Calculated properties

compound & symmetry & case & theory & result \\
\hline
monoclinic Sc2Nb2AuAg (010) & Cm & d_slab = 9.1 Å & DFT-PBE & density of states within about 0.2 eV of the Fermi level 0.935 states/eV per atom \\
Ru2GeSi & - & (100) film, thickness ~10 Å, Pd replacing the outermost Ge atoms & DFT (r2SCAN) & work function 4.57 eV \\
orthorhombic CoCuSi2 (010) & Pmc2_1 & d_slab = 11.5 Å & DFT (LDA) & work function 4.10 eV \\
CoNiCu & Imm2 & (100) surface, 6.1 Å film & DFT-PBEsol & mean distance to the nearest neighbour 2.376 Å; distance between the film's outermost nuclei 4.952 Å; shortest distance between two atoms 2.298 Å \\
hexagonal TaSiC2 & P6_3mc & neutral Si-on-C antisite defect (Si_C) (next to 3 Si and 1 Ta), cell size N_atoms = 32 & DFT-PBEsol & mean outward shift of the defect site's first shell of neighbours 0.286 Å; largest shift of a host atom 0.552 Å \\
SiWO4 & Cmmm & (100) surface, 6.4 Å film & DFT-PBEsol & ionization energy 4.87 eV \\
ZrSnS4 & - & sheet & DFT-PBE & electron affinity 6.18 eV \\
cubic Mo6PtAl & Pm-3 & neutral Mo vacancy defect (Vac_Mo), cell size N_atoms = 32 & LAK & density of states within about 0.4 eV of the Fermi level 0.693 states/eV per atom \\